First-principles data

Compound, Space group, Case, Method, Remark, Result
TiVSi₄, Amm2, -, MACE-MPA-0 (machine-learned potential), -, enthalpy of formation -0.44 eV/atom
Mg₂SnSiN₄, Ama2, -, PET-OMat-S+D3(BJ) (machine-learned potential), -, enthalpy of formation -0.84 eV/atom
Li₂BiNbO₆, P4/m, P = 16 GPa, DFT-r2SCAN, -, mean atomic volume 11.0 Å³/atom
Ta3VN4O4, Cm, -3% uniaxial strain along [010], RPBE, -, elastic strain energy 9.299 meV atom⁻¹; longitudinal stress in uniaxial tension (+) or compression (−) -7.199 GPa
PbZnSSe, R3m, -, vdW-DF-cx, -, enthalpy of formation -0.64 eV/atom
ordered In₀.₅Ga₀.₅S, P3̄m1, (0001) plane strained biaxially by +0.75%, PBE+D3(BJ), -, "elastic strain energy 0.778 meV atom⁻¹; average in-plane normal stress (+ tensile, − compressive) 0.778 GPa"
Co₄NiSi₁₀, C2/m, -, DFT-PBE, -, unit-cell parameter a 12.57 Å; lattice parameter b 3.796 Å; lattice parameter c 9.301 Å; mass per unit volume 4.941 g/cm^3; average nearest-neighbor distance 2.312 Å; angle between the a and c axes of the conventional cell 119.4 degrees
HfCoNiSi₂, I4̄m2, (001) plane strained biaxially by -1.6%, DFT-r2SCAN, -, "electronic DOS in a window of about ±0.2 eV centered on the Fermi energy 0.662 states/eV per atom; elastic strain energy 6.265 meV atom⁻¹; average in-plane normal stress (+ tensile, − compressive) -4.923 GPa"
ScBiAl2O6, I-42m, -, LAK, doubtful: it includes the strain energy of another functional's geometry, enthalpy of formation -2.81 eV/atom
Pb3Si5, Amm2, +1.2% shear strain between [001] and [010], DFT (LDA), -, electronic DOS in a window of about ±0.2 eV centered on the Fermi energy 0.261 states/eV per atom
VNiSi, F4̄3m, strained +1.12% in shear between [001] and [110], DFT-PBE, -, electronic DOS in a window of about ±0.2 eV centered on the Fermi energy 1.273 states/eV per atom; average Fermi velocity 1.399 10⁵ m/s; spin polarization around the Fermi energy 84.91 %; maximum local spin moment 0.986 Bohr magnetons
Ca2ScNbO6, P4/mmm, -, HSEsol, -, computed E_g 2.60 eV